[r2SCAN meta-GGA] Mg2Sc2Pd3Pt9 (space group I4/mmm): DOS near E_F (about ±0.4 eV) = 0.760 states/eV per atom, formation energy referenced to the P4/mmm phases of MgScPd6 and MgScPt6 = -2.984 meV per atom
[HSEsol] V2FeGa (space group Ama2), neutral antisite vanadium on the Ga sublattice, 32-atom cell: DOS near E_F (about ±0.4 eV) = 0.471 states/eV per atom
[DFT-LDA] LuPdSn (space group P31m): DOS near E_F (about ±0.4 eV) = 0.415 states/eV per atom
[r2SCAN+SOC] Nb4Pd5 (space group I4/mmm), neutral antisite Pd on the Nb sublattice, 27-atom cell: DOS near E_F (about ±0.4 eV) = 0.778 states/eV per atom
[HISS] Hf4TiW (space group Amm2): DOS near E_F (about ±0.4 eV) = 0.743 states/eV per atom, formation energy referenced to the Cmmm phases of Ti5W and Hf5W = 50.96 meV per atom
[vdW-DF-C09] Ca3Pd2Au7 (space group C2/m): DOS near E_F (about ±0.4 eV) = 0.366 states/eV per atom
[MS-B86bl] Mg4Sc5Ni (space group P4/mmm), Cd on the Mg site (site 1 of 2), 25% Cd: DOS near E_F (about ±0.4 eV) = 0.875 states/eV per atom
[HISS] Pt3Se4 (space group R-3m), P substituting for Se (site 2 of 2), 1 in 16: DOS near E_F (about ±0.4 eV) = 0.227 states/eV per atom
[r2SCAN meta-GGA] TaNbCo8Al2 (space group P3m1): DOS near E_F (about ±0.4 eV) = 0.969 states/eV per atom, spin polarisation near the Fermi level = -36.78 %, largest atomic spin magnetic moment = 1.832 μ_B
[r2SCAN+rVV10+SOC] Ti5ZnAl2 (space group C2/m): DOS near E_F (about ±0.4 eV) = 0.917 states/eV per atom
[SOGGA11] D03 triiron aluminide, As on the Fe site (next to 8 Fe), 1 in 24: DOS near E_F (about ±0.4 eV) = 1.107 states/eV per atom, spin polarisation near the Fermi level = 27.18 %, net spin magnetic moment per cell = 22.75 μ_B, largest atomic spin magnetic moment = 2.314 μ_B
[r2SCAN+D3(BJ)+SOC] Sr2IrZn7 (space group P-4m2): DOS near E_F (about ±0.4 eV) = 0.441 states/eV per atom
[r2SCAN meta-GGA] La2Pt3SnSi4 (space group P-4m2): DOS near E_F (about ±0.4 eV) = 0.280 states/eV per atom
[MS2] Fr2WF6 (space group Fm-3m), Sb substituting for W, 1 in 4: DOS near E_F (about ±0.4 eV) = 0.701 states/eV per atom
[r2SCAN+rVV10+SOC] MgSc2In (space group Cmcm): DOS near E_F (about ±0.4 eV) = 0.721 states/eV per atom
[r2SCAN+SOC] W2B (ditungsten boride) (space group I4/mcm), Se on the B site, 1 in 8: DOS near E_F (about ±0.4 eV) = 0.510 states/eV per atom
[DFT (PBEsol)] MgV2O4 (space group I41/amd), Au on the vanadium site, 1 in 8: DOS near E_F (about ±0.4 eV) = 0.566 states/eV per atom, spin polarisation near the Fermi level = -4.22 %, net spin magnetic moment per cell = 0.391 μ_B, largest atomic spin magnetic moment = 1.292 μ_B
[DFT-LDA] ZrNbIr10 (space group C2/m): DOS near E_F (about ±0.4 eV) = 0.778 states/eV per atom
[DFT (PBEsol)] Y5Ru2Au (space group Fmmm), Ag on the Au site, 1 in 4: DOS near E_F (about ±0.4 eV) = 0.802 states/eV per atom
[r2SCAN meta-GGA] Nb3S4 (space group P63/m), Ni substituting for Nb, 1 in 12: DOS near E_F (about ±0.4 eV) = 0.401 states/eV per atom
[DFT-LDA] rutile-type iridium oxide: DOS near E_F (about ±0.4 eV) = 0.465 states/eV per atom
[r2SCAN+rVV10] LaMn12 (space group I4/mmm), Mo substituting for Mn (14-fold site), 8.33% Mo (remark: doubtful: the run may have ended in a false, metastable or unconverged electronic or spin state): DOS near E_F (about ±0.4 eV) = 1.086 states/eV per atom, spin polarisation near the Fermi level = -31.75 %, net spin magnetic moment per cell = 34.64 μ_B, largest atomic spin magnetic moment = 3.587 μ_B
[vdW-DF2] Pd4Zn2SnGe (space group P4/mmm), neutral Pd vacancy, 32-atom cell: DOS near E_F (about ±0.4 eV) = 0.362 states/eV per atom
[r2SCAN meta-GGA] TiNi6Ge6 (space group P6/mmm): DOS near E_F (about ±0.4 eV) = 0.551 states/eV per atom, spin polarisation near the Fermi level = -3.56 %, largest atomic spin magnetic moment = 0.699 μ_B